Simulation summary

The (Vac_O + H_i) complex in θ-Al2O3 (space group C2/m) (charge 0, spin 1/2, on the O site with 3 Al at a mean 1.79 Å, about Cs symmetry, nucleus: H with 3 Al at 1.72 to 1.93 Å, part of the defect, 1.91 Å from the atom with the most spin) was studied in HSE (remark: this charge is never the stable one), where its principal ¹H hyperfine value (smallest in size) equals 122 MHz, its principal ¹H hyperfine value (middle in size) equals 123 MHz and its principal ¹H hyperfine value (largest in size) equals 178 MHz.